Calculated properties

Ag2ZnAl3 (P4/mmm) / r²SCAN / interband ε2 (0.5 eV) 143 / interband ε2 (0.75 eV) 73 / interband ε2 (1 eV) 68 / interband ε2 (1.25 eV) 34 / interband ε2 (1.5 eV) 18 / interband ε2 (2 eV) 17
HfIr2Pt (P4/mmm) / r²SCAN / interband ε2 (0.5 eV) 13 / interband ε2 (0.75 eV) 16 / interband ε2 (1 eV) 33 / interband ε2 (1.25 eV) 30 / interband ε2 (1.5 eV) 24 / interband ε2 (2 eV) 19
Sr2Pd3GeSb4 (P-4m2) / r²SCAN / interband ε2 (0.5 eV) 108 / interband ε2 (0.75 eV) 43 / interband ε2 (1 eV) 18 / interband ε2 (1.25 eV) 13 / interband ε2 (1.5 eV) 11 / interband ε2 (2 eV) 13
Pd4CuZn3 (I4/mmm) / r²SCAN / interband ε2 (0.5 eV) 31 / interband ε2 (0.75 eV) 30 / interband ε2 (1 eV) 23 / interband ε2 (1.25 eV) 17 / interband ε2 (1.5 eV) 16 / interband ε2 (2 eV) 14
La4Se3 (R-3m) / r²SCAN+rVV10 / interband ε2 (3 eV) 3.8 / interband ε2 (5 eV) 6.0
SrPd2GeSi (I4mm) / r²SCAN / interband ε2 (0.5 eV) 59 / interband ε2 (0.75 eV) 29 / interband ε2 (1 eV) 18 / interband ε2 (1.25 eV) 14 / interband ε2 (1.5 eV) 11 / interband ε2 (2 eV) 9.0
Ba2Pt4Zn3Ga (P-4m2) / r²SCAN / interband ε2 (0.5 eV) 50 / interband ε2 (0.75 eV) 31 / interband ε2 (1 eV) 31 / interband ε2 (1.25 eV) 26 / interband ε2 (1.5 eV) 28 / interband ε2 (2 eV) 15
LaMgAl (P63/mmc) / r²SCAN / interband ε2 (3 eV) 9.7 / interband ε2 (5 eV) 8.2
Nb12SnSb3 (Pmmm) / r²SCAN / interband ε2 (0.5 eV) 83 / interband ε2 (0.75 eV) 56 / interband ε2 (1 eV) 41 / interband ε2 (1.25 eV) 40 / interband ε2 (1.5 eV) 39 / interband ε2 (2 eV) 27
ScRu2Al2 (P4/mbm) / r²SCAN / interband ε2 (0.5 eV) 59 / interband ε2 (0.75 eV) 31 / interband ε2 (1 eV) 38 / interband ε2 (1.25 eV) 25 / interband ε2 (1.5 eV) 21 / interband ε2 (2 eV) 17
V8N (P42/mnm) / r²SCAN / interband ε2 (3 eV) 24 / interband ε2 (5 eV) 8.7
Sr2Rh3IrGe4 (P-4m2) / r²SCAN / interband ε2 (3 eV) 14 / interband ε2 (5 eV) 6.4
YPdGa (P-6m2) / r²SCAN / interband ε2 (3 eV) 4.7 / interband ε2 (5 eV) 7.5
CaMg9Ga3 (C2/m) / r²SCAN / interband ε2 (0.5 eV) 129 / interband ε2 (0.75 eV) 91 / interband ε2 (1 eV) 61 / interband ε2 (1.25 eV) 44 / interband ε2 (1.5 eV) 33 / interband ε2 (2 eV) 19
YNiIr2Si2 (Imma) / r²SCAN / interband ε2 (0.5 eV) 32 / interband ε2 (0.75 eV) 37 / interband ε2 (1 eV) 32 / interband ε2 (1.25 eV) 22 / interband ε2 (1.5 eV) 20 / interband ε2 (2 eV) 17
BaMgAu4Sn2 (R-3m) / r²SCAN / interband ε2 (3 eV) 12 / interband ε2 (5 eV) 4.1
Mn3Pd4Al (I4/mmm) / r²SCAN / interband ε2 (0.5 eV) 53 / interband ε2 (0.75 eV) 47 / interband ε2 (1 eV) 34 / interband ε2 (1.25 eV) 29 / interband ε2 (1.5 eV) 28 / interband ε2 (2 eV) 21
Co2SiP (P21/c) / r²SCAN / interband ε2 (0.5 eV) 19 / interband ε2 (0.75 eV) 12 / interband ε2 (1 eV) 9.9 / interband ε2 (1.25 eV) 11 / interband ε2 (1.5 eV) 17 / interband ε2 (2 eV) 23
Ca9Bi3N2 (P-3m1) / r²SCAN+rVV10 / interband ε2 (0.5 eV) 20 / interband ε2 (0.75 eV) 5.9 / interband ε2 (1 eV) 1.7 / interband ε2 (1.25 eV) 3.3 / interband ε2 (1.5 eV) 7.0 / interband ε2 (2 eV) 3.3
Cu8In3Sn (P3m1) / r²SCAN / interband ε2 (0.5 eV) 73 / interband ε2 (0.75 eV) 50 / interband ε2 (1 eV) 52 / interband ε2 (1.25 eV) 64 / interband ε2 (1.5 eV) 43 / interband ε2 (2 eV) 20
YScRhPd (F-43m) / r²SCAN / interband ε2 (0.5 eV) 43 / interband ε2 (0.75 eV) 39 / interband ε2 (1 eV) 23 / interband ε2 (1.25 eV) 13 / interband ε2 (1.5 eV) 11 / interband ε2 (2 eV) 9.2
ScHfGa2 (P4/mmm) / r²SCAN / interband ε2 (3 eV) 17 / interband ε2 (5 eV) 12
SmCH (C2/m) / r²SCAN / interband ε2 (0.5 eV) 28 / interband ε2 (0.75 eV) 27 / interband ε2 (1 eV) 24 / interband ε2 (1.25 eV) 17 / interband ε2 (1.5 eV) 14 / interband ε2 (2 eV) 9.4
Th2Rh5Ge2 (P4/mmm) / r²SCAN / interband ε2 (0.5 eV) 32 / interband ε2 (0.75 eV) 53 / interband ε2 (1 eV) 36 / interband ε2 (1.25 eV) 44 / interband ε2 (1.5 eV) 31 / interband ε2 (2 eV) 27